r2SCAN run on Mg6SSe5 (C2/m, monoclinic) finished: calculated direct band gap = 2.691 eV
HSE06 run on HfO4Si (I4_1/amd, tetragonal) finished: calculated direct band gap = 7.648 eV
optB86b-vdW run on AlN3Sc2 (I4/mmm, tetragonal), (001) biaxial strain, ε = -1% finished: calculated direct band gap = 0.369 eV
HSE06 run on CdSe (Fm-3m, cubic), (110) biaxial strain, ε = +2.4% (remark: doubtful) finished: calculated direct band gap = 1.443 eV; vs experiment: unstrained CdSe (P63mc): band gap 1.8 eV (295 K)